First-principles data

Calculations on wurtzite-type ZnO with cadmium substituted on 4.17% of the cation sites (stress-free, one quasi-random Zn46Cd2O48 cell, single domain) with DFT-HSE06 (remark: not checked against measurements) yield a second-order elastic constant C11 of 208 GPa, a second-order elastic constant C12 of 120 GPa, a second-order elastic constant C13 of 104 GPa, a second-order elastic constant C33 of 213 GPa and a second-order elastic constant C44 of 42 GPa.
With DFT-PBEsol, we obtain for wurtzite GaN with Sc on 25% of the cation sites, with the dopants confined to every second basal plane (stress-free, Ga36Sc12N48 cell, single domain) (remark: not checked against measurements) a second-order elastic constant C11 of 290 GPa, a second-order elastic constant C12 of 127 GPa, a second-order elastic constant C13 of 111 GPa, a second-order elastic constant C33 of 277 GPa and a second-order elastic constant C44 of 68 GPa.